When Ga$_2$Tl$_2$Se$_3$Te in R3m, no. 160 (+2.4% isotropic strain within the (0001) plane) is calculated with r2SCAN+D3(BJ), the ε$_⊥$ (normal to the (0001) plane) is -1.845 %.

When Cu$_2$Ti$_3$ in I4/mmm, no. 139 is calculated with hybrid DFT (HSE06), the cell volume per atom is 15 Å^3/atom.

We ran hybrid DFT (HSE06) on InGa3P3As in Amm2 (+0.5% uniaxial strain along [001]) and found that its largest As–ligand distance in the first coordination shell is 2.487 Å and its mean lateral strain ε$_{lat}$ is -0.156 %.

When YGd$_3$O in Pm$\bar{3}$m, no. 221 (at a pressure of 0.5 GPa) is calculated with hybrid DFT (HSE06), the lowest zone-centre optic mode frequency (negative when imaginary) is 91.24 cm^-1.

We ran B3PW91 on GaNaO$_2$ in R3m, no. 160 and found that its computed VBM–CBM gap is 5.2 eV.

We ran hybrid DFT (HSE06) on Zn4SeS3F4 in P1 and found that its computed VBM–CBM gap is 3.1 eV.

We ran hybrid DFT (HSE06) on Nb2GaC in R3m and found that its density of states within about 0.2 eV of the Fermi energy is 0.332 states/eV per atom and its mean Fermi velocity ⟨v$_F$⟩ is 5.727 10⁵ m/s.

When CdCa$_2$NSb in P4/mmm, no. 123 is calculated with HSE12, the density of states within about 0.2 eV of the Fermi energy is 0.036 states/eV per atom, the G$_{VRH}$ is 49.97 GPa, the VRH-averaged elastic modulus E is 120.6 GPa, the C$_{11}$ is 129.1 GPa, the C$_{12}$ is 23.79 GPa and the C$_{13}$ is 44.58 GPa.